First-principles data

Calculations on one impact of a neutral 6.8 eV Xe atom on pristine Pt(111) (incidence angle 45° from the surface normal, impact parameters 1.61 and 1.20 Å to two top-layer Pt atoms, slab at 0 K, depth measured from the topmost host atom, positive inward) with r2SCAN molecular dynamics (remark: one trajectory, not a mean) yield an E_kin of the slab at 408.6 fs of 0.98 eV.
Calculations on one impact of a neutral 25 eV Ar atom on Si(100)-(2×1), with one Cl on each dimer atom (incident along the normal, aimed at a point 0.1 Å from the highest Si atom, on a line that passes 0.75 Å from Cl 1.9 Å above the top and 0.10 Å from Si at the top, slab at 0 K, depths below the host's highest atom, negative above it) with r2SCAN molecular dynamics (remark: one trajectory, not a mean) yield an E_kin of the slab at 1.2 fs of 0.00 eV, an E_kin of the slab at 7.1 fs of 0.00 eV, an E_kin of the slab at 13 fs of 0.02 eV, an E_kin of the slab at 19.3 fs of 0.61 eV, an E_kin of the slab at 23.8 fs of 3.60 eV and an E_kin of the slab at 29.6 fs of 11.07 eV.
Calculations on one impact of a neutral 8 eV He atom on bare W(100) (incident along the normal, on a line that passes 1.63 Å from W at the top and 1.06 Å from W 1.5 Å below the top, slab at 0 K, depths below the host's highest atom, negative above it) with r2SCAN molecular dynamics (remark: one trajectory, not a mean) yield an E_kin of the slab at 0.7 fs of 0.00 eV, an E_kin of the slab at 4 fs of 0.00 eV, an E_kin of the slab at 7.4 fs of 0.00 eV, an E_kin of the slab at 10.8 fs of 0.00 eV, an E_kin of the slab at 14.6 fs of 0.01 eV and an E_kin of the slab at 19 fs of 0.04 eV.
Calculations on one impact of a neutral 14 eV Ar atom on C(0001) (graphite) (incidence angle 45° from the surface normal, impact parameters 1.47 and 0.92 Å to two top-layer C atoms, slab at 0 K, depth measured from the topmost host atom, positive inward) with r2SCAN molecular dynamics (remark: one trajectory, not a mean) yield an E_kin of the slab at 58.3 fs of 3.24 eV, an E_kin of the slab at 70.5 fs of 3.70 eV, an E_kin of the slab at 82.5 fs of 3.40 eV, an E_kin of the slab at 94.5 fs of 3.83 eV, an E_kin of the slab at 106.4 fs of 3.25 eV and an E_kin of the slab at 147.2 fs of 3.44 eV.